{"formula": "GaBeCo4Si2", "sg": "R-3m, No. 166", "xc": "DFT-r2SCAN", "theoretical density [g cm⁻³]": 7.52, "crystal binding energy relative to isolated atoms [eV/atom]": 4.72, "electronic density of states at the Fermi level N(EF) [per eV per atom]": 0.294}
{"formula": "WTaNaB6", "sg": "R3m, No. 160", "xc": "DFT-r2SCAN", "r2SCAN electron-phonon resistivity at 300 K in the lowest-resistivity direction [μΩ cm]": 13.91, "maximum-to-minimum directional resistivity ratio from the r²SCAN functional": 1.23, "phonon contribution to the resistivity at 77 K (Ziman formula, r2SCAN meta-GGA) [μΩ cm]": 1.47, "phonon-limited (1/ρ)(dρ/dT) at T = 300 K from r2SCAN [% per K]": 0.479, "r2SCAN Drude scattering time τ at 300 K [fs]": 34.3, "intraband plasma energy at the r2SCAN level [eV]": 2.99}
{"formula": "K2Li2Se2O7", "sg": "Pc, No. 7", "xc": "at 0 K, r2SCAN", "max. clamped EO coefficient rij [pm/V]": 2.62, "clamped (n³r)_max [pm/V]": 9.4, "largest clamped electro-optic figure of merit n³r/ε with ε along the field [pm/V]": 1.72}
{"formula": "TaSe2Br2", "sg": "C2/m", "xc": "r2SCAN+rVV10", "volume [Å³ per atom]": 26}
{"formula": "TiScN", "sg": "R-3m, No. 166", "xc": "DFT-r2SCAN", "enthalpy of formation [eV/atom]": -1.4}
{"formula": "Na2PtAg3", "sg": "R-3m", "xc": "DFT-r2SCAN", "theoretical density [g cm⁻³]": 7.88, "energy above the convex hull of competing phases [meV atom⁻¹]": 5, "electronic density of states at the Fermi level N(EF) [per eV per atom]": 0.25}
{"formula": "MoSi2-type PdTi2", "xc": "PBEsol with the coupling to phonons", "γ [mJ/(mol K²)]": 5.34}
{"formula": "Ni3SbH", "sg": "Pm-3m, No. 221", "xc": "DFT-r2SCAN", "highest Γ-point phonon frequency without LO–TO splitting [1/cm]": 546, "lowest optical phonon frequency [1/cm]": 129, "vibrational frequency of H with all other atoms fixed [1/cm]": 544}
{"formula": "Ga6NbZr", "sg": "P4/mmm, No. 123", "xc": "phonons alone in r2SCAN, at 300 K", "electronic mean free path ℓ at T = 300 K calculated with r²SCAN [nm]": 18.0}
{"formula": "InHf3B", "sg": "Pm-3m, No. 221", "xc": "DFT-PBEsol", "net magnetic moment μ [Bohr magnetons per atom]": 0.0}
{"formula": "MgKBO3", "sg": "P213, No. 198", "xc": "DFT-r2SCAN", "enthalpy of formation [eV/atom]": -2.6}
{"formula": "MgBa2P2", "sg": "Ibam, No. 72", "xc": "r2SCAN+rVV10", "electron Fröhlich coupling constant α": 1.11, "large electron polaron binding energy [meV]": 32.8, "hole Fröhlich coupling constant α": 1.17, "binding energy of the large hole polaron [meV]": 34.7, "mean longitudinal optical phonon energy ħω_LO [meV]": 29, "static dielectric constant used in the polaron calculation": 19.9}